Simulation summary

When the reaction 2 Co(tmeda)Cl2(g) + 13 AlH3(N(CH3)3)(g) → Co2Al9(s) + 4 AlCl(g) + 13 N(CH3)3(g) + 4 C2H4(g) + 4 HCN(g) + 51/2 H2(g) (tmeda: tetramethylethylenediamine) is calculated with optB88-vdW//rev-vdW-DF2 (remark: this method missed its lab check, putting depositions too far uphill), the reaction energy from total electronic energies is 11.87 eV, the reaction free energy at 200 °C with each gas at 1 bar is -13.51 eV, the reaction free energy at 300 °C with each gas at 1 bar is -18.15 eV and the reaction free energy at 400 °C with each gas at 1 bar is -22.83 eV.

We ran optB88-vdW//rev-vdW-DF2 on the formation of MoSi2(s), 8 HCl(g) and 2 H2O(g) from MoO2Cl2(g), Si2Cl6(g) and 6 H2(g) (remark: this method missed its lab check, putting depositions too far uphill) and found that its reaction energy from total electronic energies is 4.38 eV, its reaction free energy at 200 °C with each gas at 1 bar is 3.19 eV, its reaction free energy at 300 °C with each gas at 1 bar is 2.87 eV and its reaction free energy at 400 °C with each gas at 1 bar is 2.56 eV.

When the reaction 4 W(s) + N2H4(g) → 2 W2N(s) + 2 H2(g) is calculated with rev-vdW-DF2 (remark: not checked against measurements), the reaction energy from total electronic energies is -1.82 eV, the reaction free energy at 200 °C with each gas at 1 bar is -2.67 eV, the reaction free energy at 300 °C with each gas at 1 bar is -2.75 eV and the reaction free energy at 400 °C with each gas at 1 bar is -2.83 eV.

We ran optB88-vdW//rev-vdW-DF2 on the reaction 22 TiSi(s) + Ti(N(CH3)2)4(g) → 11 TiSi2(s) + 8 TiC(s) + 4 TiN(s) + 12 H2(g) (remark: this method missed its lab check, putting depositions too far uphill) and found that its reaction energy from total electronic energies is -8.76 eV, its reaction free energy at 200 °C with each gas at 1 bar is -17.40 eV, its reaction free energy at 300 °C with each gas at 1 bar is -18.62 eV and its reaction free energy at 400 °C with each gas at 1 bar is -19.86 eV.

When the reaction Ir(CH2CHCH2)3(g) + 21/2 chd(g) → Ir(s) + 21/2 C6H6(g) + 9 CH4(g) (chd: 1,3-cyclohexadiene) is calculated with optB88-vdW//rev-vdW-DF2 (remark: this method missed its lab check, putting depositions too far uphill), the reaction energy from total electronic energies is -13.05 eV, the reaction free energy at 200 °C with each gas at 1 bar is -18.31 eV, the reaction free energy at 300 °C with each gas at 1 bar is -19.29 eV and the reaction free energy at 400 °C with each gas at 1 bar is -20.27 eV.

We ran RPBE//rev-vdW-DF2 on the reaction of gaseous TiCl4 with 8 SiH2I2(g) to give solid TiSi2, 4 SiI4(g), 2 SiCl2(g) and 8 H2(g) (remark: this method missed its lab check, putting depositions too far uphill) and found that its reaction energy from total electronic energies is 3.46 eV, its reaction free energy at 200 °C with each gas at 1 bar is 1.03 eV, its reaction free energy at 300 °C with each gas at 1 bar is 0.60 eV and its reaction free energy at 400 °C with each gas at 1 bar is 0.15 eV.

We ran r2SCAN+rVV10//rev-vdW-DF2 on the reaction 1/4 [Al(CH3)2Cl]2(g) + 1/4 [CuCl]4(g) → Cu(s) + 1/2 AlCl3(g) + CH3(g) (remark: this method missed its lab check, putting depositions too far uphill) and found that its reaction energy from total electronic energies is 0.80 eV, its reaction free energy at 200 °C with each gas at 1 bar is 0.07 eV, its reaction free energy at 300 °C with each gas at 1 bar is -0.05 eV and its reaction free energy at 400 °C with each gas at 1 bar is -0.18 eV.

When the reaction Ni(Me-amd)2(g) + 2 N2H4(g) → Ni(s) + 8 HCN(g) + 9 H2(g) (Me-amd: N,N'-dimethylacetamidinate) is calculated with rev-vdW-DF2 (remark: this method missed its lab check, putting depositions too far uphill), the reaction energy from total electronic energies is 11.45 eV, the reaction free energy at 200 °C with each gas at 1 bar is -0.26 eV, the reaction free energy at 300 °C with each gas at 1 bar is -2.18 eV and the reaction free energy at 400 °C with each gas at 1 bar is -4.13 eV.

We ran optB88-vdW//rev-vdW-DF2 on the reaction Ni(acac)2(g) + 1/2 Si2H6(g) → NiSi(s) + 2 Hacac(g) + 1/2 H2(g) (Hacac: acetylacetone (enol), acac: acetylacetonate) (remark: this method missed its lab check, putting depositions too far uphill) and found that its reaction energy from total electronic energies is -1.43 eV, its reaction free energy at 200 °C with each gas at 1 bar is -2.09 eV, its reaction free energy at 300 °C with each gas at 1 bar is -2.23 eV and its reaction free energy at 400 °C with each gas at 1 bar is -2.38 eV.

When the reaction 3/2 [Al(N(CH3)2)3]2(g) + 2 Ni(CO)4(g) → Ni2Al3(s) + 9 CH3NCH2(g) + 8 CO(g) + 9/2 H2(g) is calculated with optB88-vdW//rev-vdW-DF2 (remark: this method missed its lab check, putting depositions too far uphill), the reaction energy from total electronic energies is 18.88 eV, the reaction free energy at 200 °C with each gas at 1 bar is 3.97 eV, the reaction free energy at 300 °C with each gas at 1 bar is 1.29 eV and the reaction free energy at 400 °C with each gas at 1 bar is -1.38 eV.

We ran rev-vdW-DF2 on the reaction 5 TiCpCl3(g) + 31/4 Si3H8(g) → Ti5Si3(s) + 5 cyclo[CH(SiH3)CHCHCHCH](g) + 15/2 SiCl2(g) + 8 H2(g) + 31/4 SiH4(g) (remark: this method missed its lab check, putting depositions too far uphill) and found that its reaction energy from total electronic energies is 14.71 eV, its reaction free energy at 200 °C with each gas at 1 bar is 5.02 eV, its reaction free energy at 300 °C with each gas at 1 bar is 3.23 eV and its reaction free energy at 400 °C with each gas at 1 bar is 1.47 eV.

We ran optB88-vdW//rev-vdW-DF2 on the reaction WCl5(g) + 5/2 chd(g) → W(s) + 5/2 C6H6(g) + 5 HCl(g) (chd: 1,3-cyclohexadiene) (remark: this method missed its lab check, putting depositions too far uphill) and found that its reaction energy from total electronic energies is 0.51 eV, its reaction free energy at 200 °C with each gas at 1 bar is -2.33 eV, its reaction free energy at 300 °C with each gas at 1 bar is -2.82 eV and its reaction free energy at 400 °C with each gas at 1 bar is -3.32 eV.

When the reaction Rh(MeCp)(chd)(g) + 15/2 H2(g) → Rh(s) + C6H6(g) + 6 CH4(g) (chd: 1,3-cyclohexadiene) is calculated with rev-vdW-DF2 (remark: this method missed its lab check, putting depositions too far uphill), the reaction energy from total electronic energies is -6.72 eV, the reaction free energy at 200 °C with each gas at 1 bar is -5.24 eV, the reaction free energy at 300 °C with each gas at 1 bar is -5.15 eV and the reaction free energy at 400 °C with each gas at 1 bar is -5.03 eV.

We ran rev-vdW-DF2 on the reaction 5 Al(CH3CH(CH2)CH3)3(g) + Ni(Me-amd)2(g) → NiAl3(s) + 2 Al(CH3CH(CH2)CH3)2(Me-amd)(g) + 11 CH3C(CH2)CH3(g) + 11/2 H2(g) (Me-amd: N,N'-dimethylacetamidinate) (remark: this method missed its lab check, putting depositions too far uphill) and found that its reaction energy from total electronic energies is 1.99 eV, its reaction free energy at 200 °C with each gas at 1 bar is -8.08 eV, its reaction free energy at 300 °C with each gas at 1 bar is -9.87 eV and its reaction free energy at 400 °C with each gas at 1 bar is -11.66 eV.

We ran RPBE//rev-vdW-DF2 on the reaction Ti(CH3)2Cp2(g) + 3/2 SiH3Cl(g) → TiSi(s) + 16/7 CpH(g) + 1/2 SiHCl3(g) + 2 H2(g) + 4/7 CH4(g) (remark: this method missed its lab check, putting depositions too far uphill) and found that its reaction energy from total electronic energies is 0.00 eV, its reaction free energy at 200 °C with each gas at 1 bar is -1.88 eV, its reaction free energy at 300 °C with each gas at 1 bar is -2.23 eV and its reaction free energy at 400 °C with each gas at 1 bar is -2.58 eV.

When the reaction Ru(chd)(CO)3(g) + AlH(CH3)2(g) → RuAl(s) + 1/2 chd(g) + 1/2 C6H6(g) + 3 CO(g) + 2 CH4(g) (chd: 1,3-cyclohexadiene) is calculated with r2SCAN+rVV10//rev-vdW-DF2 (remark: this method missed its lab check, putting depositions too far uphill), the reaction energy from total electronic energies is -0.40 eV, the reaction free energy at 200 °C with each gas at 1 bar is -2.86 eV, the reaction free energy at 300 °C with each gas at 1 bar is -3.35 eV and the reaction free energy at 400 °C with each gas at 1 bar is -3.83 eV.